Computed values

Compound & Space group & System & Functional & Result \\
\hline
HgCdSn2Sb4 & I-4 & - & DFT-r2SCAN & average DOS within approximately ±0.2 eV of the Fermi level 0.017 states/eV per atom \\
hexagonal LaIrZn & P$\bar{6}$m2 & +2.4% strain along [1$\bar{1}$00], no Poisson relaxation & SOGGA & average DOS within approximately ±0.2 eV of the Fermi level 0.485 states/eV per atom; average band velocity magnitude at E$_{F}$ 4.236 10⁵ m/s; energy relative to the unstrained structure 5.249 meV per atom; uniaxial normal stress (compression negative) 3.297 GPa \\